Formula & Symmetry & Method & Real part of the dielectric function at 633 nm & Imaginary part of the dielectric constant at a wavelength of 633 nm \\
\hline
La4Rh3Ge & Pmm2 & r²SCAN & 5.1 & 26 \\
Al₂Ga₅La₅ & C2/m, no. 12 & r²SCAN & -1.5 & 21 \\
CuCeAsH & P-3m1, no. 164 & r²SCAN & 16 & 17 \\
PtSr₂Br & P2₁/m, no. 11 & r²SCAN+rVV10 & 4.2 & 6.6 \\
Zr₈C₃N₂ & C2/m, no. 12 & r²SCAN & -0.87 & 18 \\
Ga₃Ni₂Ba₂ & C2/m, no. 12 & r²SCAN & -0.13 & 16 \\
Ir₂Y₃Si₂ & Cmcm, no. 63 & r²SCAN & 2.7 & 19 \\
Ru₄Nb₃Sc & Pmmm, no. 47 & r²SCAN & 15 & 29 \\
Zn₆Ag₅Pd & Immm, no. 71 & r²SCAN & -16 & 2.1 \\
CuPtTa & P-6m2, no. 187 & r²SCAN & 9.3 & 17 \\
TaTi₂HfN₄ & P2/m, no. 10 & r²SCAN & -15 & 3.6 \\
ordered Hf₀.₇₅Zr₀.₂₅Al₂ & R3m, no. 160 & r²SCAN & 5.0 & 32 \\